Calculated properties

compound & symmetry & system & functional & remark & result \\
\hline
SrCu & R-3m & (11-20) surface, 4.3 Å film & DFT (PBEsol) & - & E_vac − E_F 2.8 eV \\
orthorhombic As4Au3Ba2Cu & C222, no. 21 & Cd(Au) defect (5-fold site), substituted fraction x = 1/9 & hybrid DFT (HSE06) & - & N(E) within ~0.4 eV of E_F 0.288 states/eV per atom \\
rhombohedral BiLuO2(11-20) surface & R-3m, no. 166 & 5.1 Å thick film & vdW-DF-cx & - & N(E) within ~0.2 eV of E_F 0.113 states/eV per atom \\
hexagonal HfN2Sc & P63/mmc, no. 194 & C(N) defect, substituted fraction x = 1/16 & DFT (r2SCAN) & - & N(E) within ~0.4 eV of E_F 0.250 states/eV per atom \\
monoclinic C2CdO4 & P21/c, no. 14 & Si(C) defect, doped with 12.5% silicon & hybrid DFT (HSE06) & - & cell parameter a 6.087 Å; lattice parameter b 5.360 Å; c 6.590 Å; avg. dopant–NN distance (2 neighbors) 1.581 Å; relative variation of the volume per atom 3.189 % \\
tetragonal ordered Hf0.6Zr0.4N & I4/mmm, no. 139 & B(N) defect (next to 1 Hf and 5 Zr), substituted fraction x = 1/25 & DFT (r2SCAN) & - & N(E) within ~0.4 eV of E_F 0.308 states/eV per atom \\
PdAl2 & Fm-3m & Li substituting for Al, 1 in 32 & DFT (PBEsol) & doubtful & substitution energy E_sub 0.9 eV \\
Fe3Al2 & Fdd2 & - & DFT (PBEsol) & - & bulk modulus K 156 GPa \\
NNiSiY & - & thin film exposing the (100) face, ca. 7 Å thick, in the ordered crystal's own setting & SG4 & - & N(E) within ~0.2 eV of E_F 0.560 states/eV per atom \\
monoclinic MnPd10(100) surface & C2/m, no. 12 & 13.4 Å thick film & AM05 & - & N(E) within ~0.2 eV of E_F 1.634 states/eV per atom; spin polarisation of the electronic states near the Fermi level 2.77 %; largest local magnetic moment (spin contribution) 4.007 μ_B \\
trigonal InS6Ti3 & P-3m1, no. 164 & neutral Vac(S) defect (site 2 of 3), 30-atom supercell, elemental reference states & rVV10 & - & E_f 2.3 eV \\
tetragonal BCaCo2P(100) surface & I4mm, no. 107 & 3.6 Å thick film & HSE12s & - & E_vac − E_F 3.1 eV \\